DFT results

Formula, Space group, Theory, Result, experimental value
Sr2PrSbO6, P21/c, HSE, mass density 5.96 g cm⁻³; ΔE vs. competing phases -15 meV/atom, Sr2PrSbO6 (tetragonal): density 6.02 g/cm³
Sr-Gd-Bi compound SrGdBi, P4/nmm, r2SCAN+rVV10, mass density 7.29 g cm⁻³; ΔE vs. competing phases 10 meV/atom; cohesive energy 3.82 eV per atom; DOS at E_F 0.54 per eV per atom, -
Y7Ru2Te2 (yttrium ruthenium telluride), Imm2, HSE, mass density 6.08 g cm⁻³; ΔE vs. competing phases 2 meV/atom, -
Zn4BeS5 (zinc beryllium sulfide), I-4, r²SCAN, mass density 3.89 g cm⁻³; ΔE vs. competing phases 9 meV/atom; cohesive energy 3.47 eV per atom, -
rhombohedral YOF, -, r²SCAN, mass density 5.23 g cm⁻³; ΔE vs. competing phases -28 meV/atom; cohesive energy 6.82 eV per atom, "density 5.23 g/cm³ (rhombohedral, powder, X-ray density, X-ray diffraction)"
Ca2PbSnTe4, I-4m2, r2SCAN+rVV10, mass density 5.81 g cm⁻³; cohesive energy 3.76 eV per atom, -
TbScS3 (terbium scandium sulfide), Pnma, r²SCAN, mass density 4.67 g cm⁻³; ΔE vs. competing phases 0 meV/atom, -
La3ZnO (lanthanum zinc oxide), Imma, r2SCAN+rVV10, mass density 6.65 g cm⁻³; ΔE vs. competing phases 14 meV/atom; cohesive energy 4.81 eV per atom; DOS at E_F 0.63 per eV per atom, -
Tm2GeTe, R-3m, r2SCAN+rVV10, mass density 8.59 g cm⁻³; ΔE vs. competing phases -34 meV/atom; DOS at E_F 0.11 per eV per atom, -
Ca3Al4Si6, P-3m1, r²SCAN, mass density 2.41 g cm⁻³; ΔE vs. competing phases 17 meV/atom; cohesive energy 4.10 eV per atom; DOS at E_F 0.12 per eV per atom, -
CrB-type TaB, -, r²SCAN, mass density 14.18 g cm⁻³; ΔE vs. competing phases -69 meV/atom; cohesive energy 7.96 eV per atom; DOS at E_F 0.20 per eV per atom, "density 14.29 g/cm³ (CrB type, X-ray)"
SrPd3O6 (strontium palladium oxide), Cmmm, r2SCAN+rVV10, mass density 6.96 g cm⁻³; ΔE vs. competing phases -7 meV/atom; cohesive energy 4.36 eV per atom, -
tetragonal gamma-LiAlO2, -, r²SCAN, mass density 2.63 g cm⁻³; ΔE vs. competing phases 11 meV/atom; cohesive energy 5.67 eV per atom, density 2.55 g/cm³ (γ)
In2AlP3, Imm2, r2SCAN+rVV10, mass density 4.10 g cm⁻³; ΔE vs. competing phases 6 meV/atom; cohesive energy 3.76 eV per atom, -
MgMoF6, R-3, r²SCAN, mass density 3.67 g cm⁻³; ΔE vs. competing phases -33 meV/atom; cohesive energy 4.70 eV per atom, -
SrSnP (strontium tin phosphide), P4/nmm, r²SCAN, mass density 4.58 g cm⁻³; ΔE vs. competing phases -18 meV/atom; cohesive energy 3.69 eV per atom; DOS at E_F 0.278 per eV per atom, -